First-principles data

B1 Co2 La1 P1 [I4mm, No. 107], Y-for-La substitution (Y_La), 1 in 5; PBEsol+DMFT; largest local d moment surviving at long times in the paramagnet: 0.113 Bohr magnetons; largest instantaneous d-shell magnetic moment: 1.404 Bohr magnetons
Mn4ZnGaC2 [P-6m2]; r²SCAN (remark: doubtful); second-order elastic constant C44: 98.98 GPa; Poisson's ratio from the Hill-averaged bulk and shear moduli: 0.217; polycrystalline longitudinal sound velocity: 6.266 km s⁻¹; polycrystalline transverse sound velocity: 3.768 km s⁻¹; Debye temperature derived from elastic moduli: 553.2 K
Ga1 Ir1 Zr4(1 0 0) surface [I422, No. 97], 6.6 Å film; GGA-PBEsol; DOS within ~0.2 eV of E_F: 0.977 states/eV per atom
zinc tantalate (ZnTa₂O₆) [C2, No. 5]; PET-OMat-S (machine-learned potential); Debye temperature derived from elastic moduli: 367.8 K